According to RPBE//r2SCAN+rVV10, the reaction SiH3(g) + H* → SiH4(g) (abstraction by a radical) at a surface Si atom on H-covered Si(001)-2×1 (2.36 nm² cell) (remark: not checked against measurements) has a pre-reaction adsorption energy, negative when bound of 0.17 eV, a reaction energy after desorption of the gaseous product, relative to the separated reactants of -0.53 eV, a reaction energy excluding product desorption (separated reactants to adsorbed products) of -0.34 eV and an energy needed to release the adsorbed product into the gas phase of -0.18 eV.
According to HSE06-D3(BJ)//r2SCAN+rVV10 with a ωB97M-V cluster correction, the etch step (*O)3SiBr + HCl(g) → (*O)3SiCl + HBr(g) (HCl replacing Br) on α-cristobalite SiO2(101) with 4.9 single silanols per nm² (1.63 nm² cell) (remark: not checked against measurements) has an initial-state adsorption energy Ead (negative for binding) of -0.46 eV, a relative energy of the separated products (separated reactants = 0) of -0.03 eV, a final-state energy relative to the separated reactants (products still adsorbed) of -0.35 eV and an energy required to desorb the volatile reaction product of 0.32 eV.